Calculated properties

## CrO3 (Pmc21)
r²SCAN+rVV10 results
valence-band separation E_v1 − E_v2: 0.05 eV

## C17H16N2O (P1)
r²SCAN+rVV10 results
valence-band separation E_v1 − E_v2: 0.25 eV

## Fr2RbTaPo4 (I-42m)
r²SCAN+rVV10 results
valence-band separation E_v1 − E_v2: 0.00 eV

## K3BrCl2 (P-3m1)
r²SCAN+rVV10 results
valence-band separation E_v1 − E_v2: 0.00 eV